Computed values

Ca4SbI5 (I4/mmm, No. 139)
functional: HSE06@PBE
computed band-gap energy: 2.65 eV